Calculated properties

[hybrid DFT (HSE06)] Ga-on-As substitution close to the HfO₂/GaAs(110) heterointerface, 5.2 Å into the GaAs from interface 1, the upper (110) face of GaAs against HfO2, at a site bonded to 4 Ga (remark: one site in one model; this method missed its lab check): defect level above the GaAs VBM for a change of charge from -1 to -2 with atoms frozen in the initial-state geometry = 0.92 eV, relaxation energy after the vertical transition from charge -1 to -2 = 0.28 eV, defect level above the GaAs VBM for a change of charge from -2 to -1 with atoms frozen in the initial-state geometry = 0.41 eV, relaxation energy after the vertical transition from charge -2 to -1 = 0.23 eV, ΔQ (-1/-2) = 2.7 amu^½ Å
[hybrid DFT (HSE06)] an As vacancy near the interface of Al2O3 on As-terminated GaAs(001), 9.4 Å into the GaAs from interface 1, the upper As-terminated (001) face of GaAs against Al2O3, at a site bonded to 4 Ga (remark: one site in one model; a metastable level; this method missed its lab check): defect level above the GaAs VBM for a change of charge from +3 to +2 with atoms frozen in the initial-state geometry = 0.49 eV, relaxation energy after the vertical transition from charge +3 to +2 = 0.36 eV, defect level above the GaAs VBM for a change of charge from +2 to +3 with atoms frozen in the initial-state geometry = -0.31 eV, relaxation energy after the vertical transition from charge +2 to +3 = 0.43 eV, ΔQ (+3/+2) = 5.1 amu^½ Å